First-principles data

Compound, Symmetry, System, Theory, Volume per atom [Å³/atom]
rhombohedral NiCo3Ge3Si, #146, -1.6% (10-10) biaxial strain, HSE12s, 11.3
orthorhombic VNO2F6, #65, at a pressure of 1 GPa, LDA, 10.2